First-principles data

r2SCAN run on Ca₆InSbO₂ (Fm3̄m), (211)-oriented surface finished: surface energy per unit area = 0.90 J m⁻²